Calculated properties

zincite (zinc oxide), indium–sodium defect pair (In_Zn–Na_Zn), charge state 0, Cs symmetry / r2SCAN / mean distance from Na to 4 O neighbours (for the defect's Na) 2.173 Å / net spin moment 0 μB